half-Heusler ZrFeTe by r2SCAN -> density ρ 8.21 g/cm³, energy relative to competing phases 250 meV per atom, atomization energy per atom 4.65 eV per atom
LiMg2B4 in R-3m by rev-vdW-DF2 -> density ρ 2.14 g/cm³, energy relative to competing phases 85 meV per atom, DOS at the Fermi level 0.29 per eV per atom
orthorhombic AlZn₂Cu₇ in Cmmm by r2SCAN -> density ρ 8.29 g/cm³, energy relative to competing phases 6 meV per atom, atomization energy per atom 3.50 eV per atom, DOS at the Fermi level 0.30 per eV per atom
trigonal Ru₂Fe₇Si₉ in P3̄m1 by r2SCAN -> density ρ 7.29 g/cm³, energy relative to competing phases 40 meV per atom, atomization energy per atom 5.17 eV per atom, DOS at the Fermi level 0.11 per eV per atom
Sc3Sb2Te in Cmcm by r2SCAN -> density ρ 5.40 g/cm³, energy relative to competing phases -6 meV per atom, atomization energy per atom 4.47 eV per atom, DOS at the Fermi level 0.43 per eV per atom
rhombohedral ScAgSe₂ in R3̄m by r2SCAN -> density ρ 5.86 g/cm³, energy relative to competing phases 36 meV per atom, atomization energy per atom 4.23 eV per atom; vs experiment: ScAgSe2 (orthorhombic, AgErSe2 type, P212121): density 5.33 g/cm³ (X-ray density)
monoclinic NaGeVO₅ in P2₁/c by r2SCAN+rVV10 -> density ρ 4.03 g/cm³, energy relative to competing phases 56 meV per atom, atomization energy per atom 5.28 eV per atom
orthorhombic Si₄ON₄ in Pmc2₁ by r2SCAN -> density ρ 2.76 g/cm³, energy relative to competing phases 71 meV per atom, atomization energy per atom 5.96 eV per atom
BaSO3 in R3m by r2SCAN -> density ρ 4.28 g/cm³, energy relative to competing phases 182 meV per atom, atomization energy per atom 4.97 eV per atom; vs experiment: BaSO3 (monoclinic, P21/m): density 4.44 g/cm³ (298 K)
rhombohedral Sn₂MnSb₃Te₂ in R3̄m by r2SCAN -> density ρ 6.59 g/cm³, energy relative to competing phases 86 meV per atom, atomization energy per atom 2.86 eV per atom, DOS at the Fermi level 0.33 per eV per atom
LaSb2Te5 in P4/nmm by optB86b-vdW -> density ρ 6.77 g/cm³, energy relative to competing phases 68 meV per atom, DOS at the Fermi level 0.39 per eV per atom
triclinic Al₂CuSi₂As₅ in P1 by r2SCAN -> density ρ 4.24 g/cm³, energy relative to competing phases 19 meV per atom, atomization energy per atom 3.78 eV per atom
hexagonal VHfN₃ in P6₃/mmc by r2SCAN -> density ρ 8.02 g/cm³, energy relative to competing phases 254 meV per atom, atomization energy per atom 6.24 eV per atom, DOS at the Fermi level 0.28 per eV per atom
rhombohedral SnAu₄Cu in R3 by r2SCAN -> density ρ 15.40 g/cm³, energy relative to competing phases 74 meV per atom, atomization energy per atom 3.47 eV per atom, DOS at the Fermi level 0.28 per eV per atom
orthorhombic AuBiO₂ in Pnma by r2SCAN -> density ρ 10.14 g/cm³, energy relative to competing phases 80 meV per atom, atomization energy per atom 3.60 eV per atom
orthorhombic RuWP in Pnma by r2SCAN -> density ρ 13.02 g/cm³, atomization energy per atom 6.25 eV per atom, DOS at the Fermi level 0.70 per eV per atom